First-principles data

According to vdW-DF2, ordered Hf0.5Zr0.5O2 (Pmmn, #59) (strained +6.75% in shear between [100] and [001]) (remark: doubtful: the differences between the cells may be largely numerical noise or rounding) has an average electron effective mass of 0.99 mₑ.